## (11-20) rhombohedral GaAlO3 surface [R-3], 4.9 Å thick film
MACE-MPA-0 (machine-learned potential) results
surface formation energy: 1.5 J/m²

## (11-20) hexagonal MoRuN2 surface [P63/mmc], 7.2 Å thick film
PW91 results
remark: doubtful: it includes the strain energy of another functional's geometry
surface formation energy: 1.8 J/m²

## antifluorite Na2Se [Fm-3m], (110) surface, 19.4 Å film
PBE results
surface formation energy: 0.3 J/m²

## Al [Fm-3m], (001) surface, 10.0 Å film
SevenNet-l3i5 (machine-learned potential) results
surface formation energy: 0.8 J/m²
experiment: Al (fcc, Fm-3m): mean surface energy 1.1 J/m²

## (11-20) trigonal SnGe2S3 surface [P3m1], 3.8 Å thick film
LDA results
remark: doubtful: it includes the strain energy of another functional's geometry
surface formation energy: 0.3 J/m²

## (100) orthorhombic RhIrO4 surface [Cmmm], 12.8 Å thick film
r2SCAN results
remark: doubtful: it includes the strain energy of another functional's geometry
surface formation energy: 1.9 J/m²

## (010) orthorhombic antimony(III) telluride surface [Immm], 6.3 Å thick film
PBEsol results
surface formation energy: 0.2 J/m²

## (010) orthorhombic Sr3As4 surface [Fdd2], 4.4 Å thick film
PBEsol results
surface formation energy: 0.6 J/m²

## (100) tetragonal ZrAgZnC2 surface [I-4m2], 8.1 Å thick film
revPBE results
remark: doubtful: it includes the strain energy of another functional's geometry
surface formation energy: 0.7 J/m²

## (100) orthorhombic ordered Ga0.8Al0.2P surface [Imm2], 5.8 Å thick film
r2SCAN results
surface formation energy: 1.0 J/m²

## (100) monoclinic HfTiGe2Si2 surface [C2], 6.5 Å thick film
PBEsol results
surface formation energy: 1.8 J/m²

## SrPtZnGa [R3m], (11-20) surface, 6.5 Å film
PBEsol results
surface formation energy: 0.9 J/m²

## (100) monoclinic NbW2Si6 surface [C2/m], 12.0 Å thick film
PBE results
surface formation energy: 2.2 J/m²

## (010) orthorhombic NbW2Mo2 surface [Fmm2], 9.0 Å thick film
PET-OMat-S (machine-learned potential) results
surface formation energy: 2.8 J/m²

## (010) orthorhombic IrNiSi2 surface [Pmc21], 6.0 Å thick film
r2SCAN results
surface formation energy: 2.9 J/m²

## (001) monoclinic TiW surface [P21/m], 20.5 Å thick film
PET-MAD-S 1.6 (machine-learned potential) results
surface formation energy: 2.7 J/m²

## (11-20) rhombohedral NbSiC2 surface [R3m], 6.4 Å thick film
PBE results
surface formation energy: 1.7 J/m²

## (111) antifluorite potassium selenide surface [Fm-3m], 17.2 Å thick film
LDA results
surface formation energy: 0.2 J/m²

## Mn2PdNi [P4/mmm], (110) surface, 8.1 Å film
PBEsol results
surface formation energy: 1.9 J/m²

## (100) tetragonal Ti4CS surface [I-4m2], 6.7 Å thick film
PET-OMat-S (machine-learned potential) results
surface formation energy: 1.1 J/m²

## (101) tetragonal ditungsten boride surface [I4/mcm], 3.6 Å thick film
SevenNet-l3i5 (machine-learned potential) results
surface formation energy: 3.9 J/m²

## (100) tetragonal La4BiSb surface [I4mm], 9.4 Å thick film
PET-MAD-S 1.6 (machine-learned potential) results
surface formation energy: 0.8 J/m²

## NbAsP [C2/m], (100) surface, 16.1 Å film
LDA results
remark: doubtful: it includes the strain energy of another functional's geometry
surface formation energy: 1.8 J/m²

## (10-10) gallium(III) nitride surface, 5.5 Å thick film
Tersoff (force field) results
surface formation energy: 1.9 J/m²